| Formula | Symmetry | Case | Functional | Remark | ΔE_f [eV] |
|---|---|---|---|---|---|
| PtNiTe2 (platinum nickel telluride) | P-3m1 | neutral antisite tellurium on the platinum sublattice, supercell size: 36 atoms, reference: pure elements | GGA-PBE | doubtful | 2.2 |
| D019 trititanium aluminide | - | neutral hydrogen interstitial defect, supercell of 24 atoms, under aluminum-rich conditions | GGA-PBE | doubtful: it includes the strain energy of another functional's geometry | -0.6 |